DFT results

Calculations on HfTi2AlN (Cmcm) with DFT-r2SCAN yield a product of resistivity and electron mean free path along the least favourable axis of 50.3 ×10⁻¹⁶ Ω m². Calculations on Hf₅AlPb₂ (I4/mcm) with DFT-r2SCAN yield a product of resistivity and electron mean free path along the least favourable axis of 33.9 ×10⁻¹⁶ Ω m². With DFT-r2SCAN, we obtain for Zr₂ZnAs (Amm2) a product of resistivity and electron mean free path along the least favourable axis of 21.5 ×10⁻¹⁶ Ω m². With DFT-r2SCAN, we obtain for Ni₄ZnN (C2/c) a product of resistivity and electron mean free path along the least favourable axis of 20.3 ×10⁻¹⁶ Ω m². With DFT-r2SCAN, we obtain for La₃Ni₈Rh (R3̄m) a product of resistivity and electron mean free path along the least favourable axis of 28.7 ×10⁻¹⁶ Ω m² and a spin polarization of the current of -3 %. Calculations on Hf₂ZrB₆ (P6/mmm) with DFT-r2SCAN yield a product of resistivity and electron mean free path along the least favourable axis of 23.6 ×10⁻¹⁶ Ω m². With DFT-r2SCAN, we obtain for Zr₂Nb₃Ru (P6₃/mmc) a product of resistivity and electron mean free path along the least favourable axis of 22.4 ×10⁻¹⁶ Ω m². With DFT-r2SCAN, we obtain for HfNb (P2₁/m) a product of resistivity and electron mean free path along the least favourable axis of 10.5 ×10⁻¹⁶ Ω m². With DFT-r2SCAN, we obtain for Mg₃RhAu₂ (P4/mmm) a product of resistivity and electron mean free path along the least favourable axis of 12.7 ×10⁻¹⁶ Ω m². Calculations on Fe₆AlGe (P4/mmm) with DFT-r2SCAN yield a product of resistivity and electron mean free path along the least favourable axis of 12.6 ×10⁻¹⁶ Ω m² and a spin polarization of the current of 69 %. With r2SCAN+rVV10, we obtain for La₆Se₅S (C2/m) a product of resistivity and electron mean free path along the least favourable axis of 18.7 ×10⁻¹⁶ Ω m². Calculations on Zr₁₀Zn₃Bi₃ (P6̄2m) with DFT-r2SCAN yield a product of resistivity and electron mean free path along the least favourable axis of 69.6 ×10⁻¹⁶ Ω m².